crystal  space group  theory  shear modulus G [GPa]  Young modulus [GPa]  experiment
Ni$_2$LiSi$_4$  R$\bar{3}$m, rhombohedral  r2SCAN  28  74  -
Zr8C3Se6  P21/m  r2SCAN  72  181  -
InScTe$_2$  R$\bar{3}$m, rhombohedral  r2SCAN  23  56  -
K2Li2NbAlAs4  C222  r2SCAN  18  45  -
Pd$_3$NiSi$_4$  Pm, monoclinic  r2SCAN  70  185  -
Al$_3$Si$_7$C$_8$N$_2$  P$\bar{4}$m2, tetragonal  r2SCAN  167  398  -
Ga$_2$Rh$_3$Nb  P4/mmm, tetragonal  r2SCAN  104  270  -
YAl2C2  P63/mmc  r2SCAN  103  248  -
orthorhombic Bi$_2$Se$_3$  Pnma, orthorhombic  r²SCAN+rVV10  10  29  Bi2Se3 (R-3m): Young's modulus 70 GPa (360 nm film on c-plane sapphire, nanoindentation)
FeMoSi  Pnma, orthorhombic  r²SCAN+rVV10  102  263  -
ZrHfYO$_5$Cl  P2$_1$/c, monoclinic  r²SCAN+rVV10  56  138  -
Ni$_4$O$_3$  P2/m, monoclinic  r2SCAN  78  206  -